Calculated properties

We ran r²SCAN on Cu7 Ni1 (No. 225) and found that its ΔHf is 0.01 eV atom⁻¹.
When the (111) surface of CoNiB2 (Amm2) is calculated with r²SCAN, the surface energy γ is 1.89 J/m².